Computed values

Task: estimate the DFT (LDA) result for B1-phase GaN with Mg occupying 25% and Si occupying 25% of cation sites (fully relaxed Ga$_{24}$Mg$_{12}$Si$_{12}$N$_{48}$ supercell, one special quasi-random structure) (remark: the same calculation in HSE06 missed its lab check).
Answer: theoretical bandgap energy (counting any defect levels) 1.9 eV

Q: What does HSE06 on r2SCAN+rVV10 geometries give for GaN (wurtzite), Y content 33.3% of cation sites ((0001) layer under equibiaxial strain of -1%, one Ga$_{32}$Y$_{16}$N$_{48}$ special quasi-random cell, domain-wall-free polarity inversion through the h-BN-like layered structure)?
A: The theoretical bandgap energy (at the transition state) is 2.7 eV.